First-principles data

At the DFT (PBEsol) level, rhombohedral zinc silicon phosphide(11-20) (R3m, rhombohedral) (5.7 Å thick film) shows an electronic DOS in a window of about ±0.2 eV centered on the Fermi energy of 0.391 states/eV per atom.

According to DFT (PBE), monoclinic TaNbC2(010) (C2/m, monoclinic) (4.7 Å thick film) has an electronic DOS in a window of about ±0.2 eV centered on the Fermi energy of 0.608 states/eV per atom.